DFT results

Task: estimate the DFT (PBEsol) result for Sc2Mn2Ni3Ru (Fmmm).
Answer: isotropic aggregate V$_{P}$ 5.597 km s⁻¹, speed of sound (shear waves, polycrystal) 2.848 km s⁻¹ and Debye temperature from elastic wave velocities 397.9 K

Task: estimate the DFT (PBEsol) result for InAl$_{5}$As$_{6}$ (C222).
Answer: isotropic aggregate V$_{P}$ 5.387 km s⁻¹, speed of sound (shear waves, polycrystal) 3.005 km s⁻¹ and Debye temperature from elastic wave velocities 346.8 K

Q: What does DFT (PBEsol) give for Ti$_{2}$CrMo$_{3}$ (R-3m)?
A: The isotropic aggregate V$_{P}$ is 6.208 km s⁻¹, the speed of sound (shear waves, polycrystal) is 2.959 km s⁻¹ and the Debye temperature from elastic wave velocities is 396.8 K.

Task: estimate the PET-OMAD-S (machine-learned potential) result for MgHf$_{3}$N$_{4}$ (Pm-3m).
Answer: isotropic aggregate V$_{P}$ 6.325 km s⁻¹, speed of sound (shear waves, polycrystal) 3.954 km s⁻¹ and Debye temperature from elastic wave velocities 581.1 K

Task: estimate the HSE06 hybrid DFT result for ordered Cs$_{0.5}$K$_{1.5}$AuBi (Pm).
Answer: isotropic aggregate V$_{P}$ 1.984 km s⁻¹, speed of sound (shear waves, polycrystal) 1.025 km s⁻¹ and Debye temperature from elastic wave velocities 101.2 K

Task: estimate the DFT (PBEsol) result for PdPt$_{2}$Sn$_{4}$ (Cm).
Answer: isotropic aggregate V$_{P}$ 3.908 km s⁻¹, speed of sound (shear waves, polycrystal) 1.874 km s⁻¹ and Debye temperature from elastic wave velocities 229.8 K

Task: estimate the SevenNet-0+D3(BJ) (machine-learned potential) result for ordered Al$_{0.75}$Ga$_{0.25}$P$_{0.25}$As$_{0.5}$Sb$_{0.25}$ (P1).
Answer: isotropic aggregate V$_{P}$ 5.205 km s⁻¹, speed of sound (shear waves, polycrystal) 2.625 km s⁻¹ and Debye temperature from elastic wave velocities 306.6 K

Task: estimate the PET-OMat-S (machine-learned potential) result for TaNb2Ru (F-43m).
Answer: isotropic aggregate V$_{P}$ 5.252 km s⁻¹, speed of sound (shear waves, polycrystal) 2.624 km s⁻¹ and Debye temperature from elastic wave velocities 341.4 K

Q: What does DFT (PBEsol) give for BaMnO$_{2}$ (Cmcm)?
A: The isotropic aggregate V$_{P}$ is 4.882 km s⁻¹, the speed of sound (shear waves, polycrystal) is 2.655 km s⁻¹ and the Debye temperature from elastic wave velocities is 347.5 K.

Task: estimate the PET-OMat-S (machine-learned potential) result for Mn$_{4}$Co$_{4}$BiSb$_{3}$ (P-43m).
Answer: isotropic aggregate V$_{P}$ 4.468 km s⁻¹, speed of sound (shear waves, polycrystal) 2.239 km s⁻¹ and Debye temperature from elastic wave velocities 292.5 K

Q: What does MACE-MPA-0 (machine-learned potential) give for Ni$_{2}$In (Fd-3m)?
A: The isotropic aggregate V$_{P}$ is 4.305 km s⁻¹, the speed of sound (shear waves, polycrystal) is 2.030 km s⁻¹ and the Debye temperature from elastic wave velocities is 281.6 K.

Q: What does PET-OMat-S (machine-learned potential) give for LiNiH$_{3}$ (Pm-3m)?
A: The isotropic aggregate V$_{P}$ is 7.309 km s⁻¹, the speed of sound (shear waves, polycrystal) is 4.355 km s⁻¹ and the Debye temperature from elastic wave velocities is 758.7 K.

Task: estimate the r2SCAN meta-GGA result for NaLi$_{2}$Ac$_{3}$Sb$_{3}$H$_{3}$ (R3).
Answer: isotropic aggregate V$_{P}$ 3.856 km s⁻¹, speed of sound (shear waves, polycrystal) 2.301 km s⁻¹ and Debye temperature from elastic wave velocities 270.3 K

Q: What does DFT (PBEsol) give for HfW$_{2}$N$_{2}$ (Immm)?
A: The isotropic aggregate V$_{P}$ is 5.571 km s⁻¹, the speed of sound (shear waves, polycrystal) is 2.860 km s⁻¹ and the Debye temperature from elastic wave velocities is 419.2 K.

Q: What does PET-MAD-S 1.6 (machine-learned potential) give for Na$_{4}$AuCl$_{3}$ (Pm-3m)?
A: The isotropic aggregate V$_{P}$ is 3.464 km s⁻¹, the speed of sound (shear waves, polycrystal) is 1.875 km s⁻¹ and the Debye temperature from elastic wave velocities is 218.2 K.

Q: What does DFT (PBEsol) give for Zr$_{4}$NiCu (Cmmm)?
A: The isotropic aggregate V$_{P}$ is 5.025 km s⁻¹, the speed of sound (shear waves, polycrystal) is 2.505 km s⁻¹ and the Debye temperature from elastic wave velocities is 317.5 K.

Task: estimate the MACE-MPA-0 (machine-learned potential) result for TiTaCr$_{4}$ (F-43m).
Answer: isotropic aggregate V$_{P}$ 5.587 km s⁻¹, speed of sound (shear waves, polycrystal) 2.628 km s⁻¹ and Debye temperature from elastic wave velocities 367.5 K

Task: estimate the PET-OMAD-S+D3(BJ) (machine-learned potential) result for LiZrRhPb (F-43m).
Answer: isotropic aggregate V$_{P}$ 4.521 km s⁻¹, speed of sound (shear waves, polycrystal) 2.357 km s⁻¹ and Debye temperature from elastic wave velocities 309.4 K

Task: estimate the DFT (PBEsol) result for Mg$_{2}$NiN$_{2}$ (Fmmm) (remark: doubtful: it relaxed to a cell whose proportions differ from the given one's by over 8%).
Answer: isotropic aggregate V$_{P}$ 7.361 km s⁻¹, speed of sound (shear waves, polycrystal) 4.196 km s⁻¹ and Debye temperature from elastic wave velocities 621.5 K

Task: estimate the PET-OMat-S (machine-learned potential) result for Co$_{7}$Al (Fm-3m).
Answer: isotropic aggregate V$_{P}$ 5.515 km s⁻¹, speed of sound (shear waves, polycrystal) 3.030 km s⁻¹ and Debye temperature from elastic wave velocities 451.2 K

Task: estimate the SevenNet-l3i5 (machine-learned potential) result for GaAl4P2N3 (C2).
Answer: isotropic aggregate V$_{P}$ 7.066 km s⁻¹, speed of sound (shear waves, polycrystal) 3.776 km s⁻¹ and Debye temperature from elastic wave velocities 522.5 K

Task: estimate the MACE-MPA-0 (machine-learned potential) result for HgPt3Al8 (Pm-3m).
Answer: isotropic aggregate V$_{P}$ 4.504 km s⁻¹, speed of sound (shear waves, polycrystal) 2.282 km s⁻¹ and Debye temperature from elastic wave velocities 290.1 K

Q: What does MACE-MPA-0 (machine-learned potential) give for Cr$_{2}$MoFe (Fm-3m) (remark: not the ground state)?
A: The isotropic aggregate V$_{P}$ is 6.506 km s⁻¹, the speed of sound (shear waves, polycrystal) is 3.457 km s⁻¹ and the Debye temperature from elastic wave velocities is 489.1 K.

Task: estimate the DFT (PBEsol) result for Li3Lu3ZnAg2 (P-6).
Answer: isotropic aggregate V$_{P}$ 3.119 km s⁻¹, speed of sound (shear waves, polycrystal) 1.418 km s⁻¹ and Debye temperature from elastic wave velocities 175.3 K